Simulation summary

- CdZn4Te4Se [Imm2]: r²SCAN + SOC equilibrium electron-hole pair density of the undoped crystal at 900 K 3.3e+15 cm⁻³